DFT results

1. AuBiBaTe3 (P21/m): r2SCAN+rVV10 energy separation between the two highest valence bands 0.51 eV
2. CsCa(N3)3·H2O (P-1): r²SCAN ratio of bulk modulus to shear modulus 1.94, longitudinal wave velocity 3.44 km s⁻¹, transverse speed of sound 1.90 km s⁻¹, Debye-averaged speed of sound 2.12 km s⁻¹, T_Debye 255 K, κ_min 0.66 W/m-K